DFT results

Formula	Space group	Case	Theory	Frequency below which phonons contribute 50% of κ<sub>L</sub> [cm⁻¹]	Frequency below which phonons contribute 90% of κ<sub>L</sub> [cm⁻¹]
Sc2CrVO6	R3	at 300 K	r2SCAN+U	101	254
trigonal LaBiSnO<sub>6</sub>	No. 163	temperature: 600 K	r²SCAN	53	198
rhombohedral manganese selenophosphate (MnPSe<sub>3</sub>)	No. 148	temperature: 600 K	r2SCAN+rVV10	41	77
kesterite Ag<sub>2</sub>ZnSnTe<sub>4</sub>	-	temperature: 300 K	r2SCAN+rVV10	17	61
monoclinic Ca<sub>2</sub>V<sub>3</sub>O<sub>8</sub>	No. 12	temperature: 600 K	r2SCAN+U	74	234
RbBiTe2	R-3m	at 300 K	r2SCAN+rVV10	38	88
triclinic SrFe<sub>2</sub>(P<sub>2</sub>O<sub>7</sub>)<sub>2</sub>	No. 2	temperature: 600 K	r2SCAN+U	85	378
tetragonal InSnMoO<sub>6</sub>	No. 102	temperature: 600 K	r2SCAN+U	75	202
monoclinic Al<sub>3</sub>AsSe<sub>3</sub>	No. 8	temperature: 300 K	r2SCAN+rVV10	53	116
rhombohedral Mn<sub>3</sub>PtS<sub>8</sub>	No. 166	temperature: 600 K	r2SCAN+rVV10	61	116
GeNb2O6	Cc	at 600 K	r²SCAN	58	261
orthorhombic AuRhSnS<sub>3</sub>	No. 63	temperature: 300 K	r²SCAN	36	193